r2SCAN gives manganese substituting for tungsten in CW2 (P-31m, no. 162) (rich limits set by the pure elements or spontaneous vacancies, ignoring other compounds) (remark: not checked against measurements) a solution energy of Mn under W-rich conditions, relative to bulk Mn of -0.22 eV and a solution energy of Mn under C-rich conditions, relative to bulk Mn of -0.26 eV.

ωB97X-D3(BJ) predicts that the pre-reactive complex in the gas-phase reaction of Al(CH3)2Cl with CH3C(O)OH forming Al(CH3C(O)O)(CH3)Cl and CH4 (singlet) has an Al-C internuclear distance for the bond broken in going from reactants to products of 1.95 Å, a Mayer bond order of the Al–C bond broken in the reaction of 1.08, a H-O internuclear distance for the bond broken in going from reactants to products of 1.01 Å, a Mayer bond order of the H–O bond broken in the reaction of 0.84, an Al–O distance (bond formed in the reaction) of 1.92 Å and a Mayer bond order (MBO) of the Al–O bond created during the reaction of 0.53.

r2SCAN molecular dynamics predicts that one impact of a neutral 35 eV Ar atom on Cl/Si0.5Ge0.5(100)-(2×1) at a coverage of 1 Cl per dimer atom (incident along the normal, aimed at a point 0.1 Å from the middle of the widest gap between the top atoms, on a line that passes 1.85 Å from Ge 1.2 Å below the top and 0.23 Å from Ge 2.5 Å below the top, slab at 0 K) (remark: not checked against measurements; the slab is thin for this impact; one trajectory, not a mean) has a count of broken slab bonds among the remaining atoms after relaxation of 3 and a number of new slab bonds among the atoms that stay, after relaxing of 8.

LAK on r2SCAN geometries predicts that a Ga atom (bonded to 3 O and 1 H; to 4 O without the defect; 1.75 Å from the defect) at an O vacancy holding one H (charge +1; as H on metal; the missing O was bonded to 3 Ga; nearest metals Ga at 1.9 Å, Ga at 2.2 Å, Ga at 2.5 Å, Ga at 3.4 Å and Ga at 3.4 Å) in amorphous oxide of In and Ga in the atomic ratio 1:5 (remark: such values missed their lab check; a learned potential made the glass; includes a lasting rearrangement of the glass) has a gallium-71 quadrupolar coupling C_Q of 24.1 MHz.